First-principles data

- In4PSb3 (P-4m2): r2SCAN volume 32.7 Å³/atom